First-principles data

CuC12N4H8Br2 [P-1]
functional: DFT-HSE06
theoretical Eg (direct): 3.33 eV

ZnIr4La2Si3 [P-4m2]
functional: DFT-r2SCAN
per-atom electron population of the occupied Zn(3d) states: 9.9
barycentre of the filled part of the Zn 3d band referenced to the Fermi energy: -7.52 eV
per-atom electron population of the occupied Si(3p) states: 2.8
barycentre of the filled part of the Si 3p band referenced to the Fermi energy: -4.11 eV

SnVZr [I4/mmm]
functional: DFT-r2SCAN
remark: With all its spins parallel, the crystal lies 192 meV per spin above this order in r2SCAN, which is far less than in the model. So its spins don't follow the model, and none of these values can be relied on
mean atomic spin moment of vanadium including its induced spin density: 1.84 μ_B

GaIrMg [P-6m2]
functional: DFT-r2SCAN
plasma energy ħω_p: 6.47 eV
root-mean-square Fermi velocity: 9.42 ×10⁵ m/s
λ × ρ0: 11.6 ×10⁻¹⁶ Ω m²
minimum plasma frequency: 3.81 eV
largest principal value of ωp: 7.45 eV
ρλ along the most favorable axis: 9.13 ×10⁻¹⁶ Ω m²

Nb5Al3 [I4/mcm]
functional: DFT-r2SCAN
mean atomic volume: 17.2 Å³ per atom

NaClF6 [C2/m]
functional: DFT-r2SCAN
m*h,b: 7.5 m₀
hole eff. mass (3° from a): 22 m₀
hole effective mass at 3° from the normal to the ab plane: 37 m₀

BaMnSn2Br8 [P-1]
functional: r2SCAN+U+rVV10
per-atom electron population of the occupied Ba(5p) states: 6.0
occupied Ba 5p band centre relative to the VBM: -12.20 eV
per-atom electron population of the occupied Mn(3d) states: 5.2
occupied Mn 3d band centre relative to the VBM: -3.40 eV
per-atom electron population of the occupied Sn(5s) states: 1.9
occupied Sn 5s band centre relative to the VBM: -4.79 eV

OsBa2LiO6 [Fm-3m]
functional: DFT-r2SCAN
C11: 130 GPa
C12: 77.9 GPa
C44: 66.7 GPa